First-principles data

Compound	Symmetry	System	Functional	Strain perpendicular to the (0001) plane [%]
rhombohedral C2N3Ti5	R-3m	-2% biaxial strain in the (0001) plane	GGA-PBEsol	1.176